Computed values

Task: estimate the r2SCAN+rVV10 result for monoclinic C5H5CuN6O (P2_1/c, no. 14).
Answer: elastic stiffness C46 -1.9 GPa

Task: estimate the r2SCAN result for tetragonal Ca3In12Sn intermetallic (P4/mmm, no. 123).
Answer: atomic volume 26.0 A^3/atom